First-principles data

elpasolite Cs2NaBiF6 was studied in DFT-PBEsol, where its lowest ω_opt(Γ) (< 0 if imaginary) equals 46.96 cm-1.
Measurements on BaTiO3 (P4mm) find an electronic permittivity of 5.76 (approximate, square of visible refractive index 2.4), a refractive index of 2.365 (at 546 nm) and a size of the birefringence of 0.072 (tetragonal, single crystal, at 546.1 nm). tetragonal BaTiO3 (space group P4mm) was studied in DFT-PBE, where its lowest ω_opt(Γ) (< 0 if imaginary) equals -130.4 cm-1, its one-third of the trace of the high-frequency dielectric tensor equals 5.808, its long-wavelength refractive index n∞ averaged over polarisation directions equals 2.410 and its ne − no equals -0.213.
ZrTaSi2 (space group Pmc21) was studied in DFT-PBEsol, where its density of states N(E) averaged over approximately EF ± 0.4 eV equals 0.433 states/eV per atom.
Hf2TaSe6 (space group P-3m1) (on the lattice of Hf2VSe6) was studied in rev-vdW-DF2, where its density of states N(E) averaged over approximately EF ± 0.2 eV equals 0.305 states/eV per atom.
Within GW (G0W0@PBE), WSeTe (space group P63mc, #186) (-2.25% biaxial strain in the (0001) plane) is found to have a calculated band-gap energy of 1.05 eV.
RuCo3Si4 (space group R3, #146) (-1% biaxial strain in the (0001) plane) was studied in MACE-MPA-0 (machine-learned potential), where its mean atomic volume equals 11.3 Å³/atom.
SiGe (space group P63/mmc, #194) was studied in DFT (LDA), where its mean atomic volume equals 17.2 Å³/atom.
Sc3PbC (space group Pm-3m) was studied in PET-OMat-S (machine-learned potential), where its mean atomic volume equals 19.0 Å³/atom.